MS1 predicts that Zr2NiSi2 (space group Immm) has an electronic density of states near the Fermi level (within about 0.2 eV) of 0.648 states/eV per atom. PET-MAD-S 1.6 (machine-learned potential) predicts that BeZn4Te5 (space group I-4) (using the BeCd4Te5 cell parameters) has an elastic constant C44 of 26.33 GPa, an isotropic Poisson ratio (VRH) of 0.131, a longitudinal wave velocity of the polycrystalline aggregate of 3.336 km/s, a polycrystalline transverse sound velocity of 2.173 km/s and a Debye temperature derived from elastic moduli of 223.2 K. PBEsol gives YSb2 (space group P4/nmm) a computed VBM–CBM gap of 0.0 eV. WC gives ordered TiSi0.75Ge0.25 (space group P2/m) (uniaxial [100] strain of +4.5%) an average volume per atom of 15 A^3/atom. optB88-vdW predicts that ordered Sn0.5Si0.5O2 (space group Cc) has a computed minimum direct energy gap of 3.326 eV. PET-OMat-S (machine-learned potential) gives IrRhSn4 (space group P4/mmm) an incompressibility of 103 GPa. HSE06+D3(BJ) gives C10H8Cl2AgI2N2 (space group P-1) ((001) biaxial strain, ε = -3.6%) an average volume per atom of 13 A^3/atom. SevenNet-0 (machine-learned potential) predicts that Au4MnTe4 (space group I-42m) (remark: doubtful: it relaxed to a cell whose proportions differ from the given one's by over 8%) has an average volume per atom of 28 A^3/atom. rev-vdW-DF2 predicts that W2SSe2Te (space group P3m1) (ε_biax = +1.6% in the (0001) plane, all other strains zero) has a ΔE vs. the undeformed cell of 6.565 meV/atom and an avg. in-plane stress (+ = tension) of 3.348 GPa. PBEsol predicts that Y4SnWS2 (space group P2/m) (remark: doubtful: it relaxed to a cell whose proportions differ from the given one's by over 8%) has a frequency of the lowest Γ-point optical mode (negative values denote imaginary frequencies) of -80.06 cm⁻¹. r²SCAN gives RbKBrI (space group P4/mmm) ((110) biaxial strain, ε = -1.6%) a computed VBM–CBM gap of 4.7 eV. rev-vdW-DF2 predicts that C6H10Cl4N4Pt (space group P-1) (at 1 GPa) has a computed minimum direct energy gap of 2.364 eV. HSE06 predicts that a nanosheet of CdGe5O6 has a computed VBM–CBM gap of 2.1 eV. M06 predicts that BiAlPAs (space group Cm) has a computed minimum direct energy gap of 1.711 eV. PBEsol predicts that CoCu2Al4 (space group R-3m) has a total magnetic moment per atom of 0.1 μB per atom. rev-vdW-DF2+SOC gives K2CuCoH6 (space group P-3m1) a computed minimum direct energy gap of 1.333 eV.